Computed values

Q: What does WC give for KTlI2 (R3m) (+3% uniaxial strain along [11-20])?
A: The volume is 42.7 Å³ per atom.

Q: What does evGW0@r²SCAN give for chalcopyrite CuInS2 (I-42d) (+3% biaxial strain in the (001) plane)?
A: The calculated smallest direct gap is 0.422 eV.
When unstrained CuInS2 (I-42d) is measured, the band gap is 1.53 eV (bulk).

Task: estimate the optPBE-vdW result for rhombohedral GaRe2C (#160).
Answer: volume 12.8 Å³ per atom

Q: What does DFT-LDA give for trigonal In6PAs4Sb (#156)?
A: The formation energy is -0.17 eV per atom.